Calculations on Cl1 H1 I1 Pu1 (#160) with r2SCAN+rVV10 yield an energy above hull of 4 meV/atom, a cohesive energy of 3.75 eV/atom, a density of 6.96 g/cm³ and a formation energy with spin-orbit coupling of -1.525 eV/atom.
With r2SCAN+rVV10, we obtain for Ba1 S4 Sn3 (#63) an energy above hull of 60 meV/atom, a cohesive energy of 4.09 eV/atom, a density of 4.60 g/cm³ and a formation energy with spin-orbit coupling of -0.967 eV/atom.